Formula & Space group & System & Theory & Frequency at 50% cumulative lattice thermal conductivity [1/cm] & Frequency at 90% cumulative lattice thermal conductivity [1/cm] \\
\hline
Ni2Mn3O8 & C2/m, monoclinic & at 300 K & r²SCAN+U & 81 & 193 \\